With the study of adsorption in HSE06 (starting from r2SCAN's structures), we obtain for the (001) surface of YRh3As (space group I4mm) a ΔE_H* (HSE06) of -0.935 eV.
With GGA-PBEsol, we obtain for Hg₈Cd₇PdO₁₆ (space group C2/m) a bulk modulus B of 54 GPa.
Calculations on SmAgO₂ (space group R3̄m) with HSE (remark: without spin-orbit coupling) yield a HSE06 conduction-band complexity factor of 1.1, a HSE06 conduction-band effective mass in the light-mass direction of 0.39 m₀, a m_e* (HSE06, heaviest direction) of 0.85 m₀, a minimum vertical separation between the two lowest conduction bands near the CBM (HSE06) of 2.95 eV, an assured HSE06 conduction-band complexity factor of 1.1 and an assured electron density-of-states effective mass (HSE06) of 0.63 m₀.
Calculations on SrMg₇Zn₄O₁₂ (space group P3m1) with r2SCANh yield a calculated E_gap of 4.19 eV.
With r²SCAN, we obtain for Ga2AlAsTe3 (space group P1) a r2SCAN-calculated ε_inf of 9.41.
Calculations on the (1 0 3) surface of TaVW (space group P4/nmm) with r²SCAN yield a surface energy σ of 2.83 J/m^2.
Calculations on a Co-on-Cd substitution in CdIn₂GeN₄ (space group I4̄2m) with the study of a defect in HSE06 (with r2SCAN's lattice and size correction) yield a depth of the defect donor level from the conduction band edge (HSE06 hybrid functional) of 0.79 eV and a distance of the deepest charge transition level from the closer band edge, calculated with HSE06 of 0.36 eV.
Calculations on the (100) surface of K2RuO4 (space group Pnma) with r²SCAN (remark: perhaps lowered by a distortion) yield a surface energy σ of 0.31 J/m^2.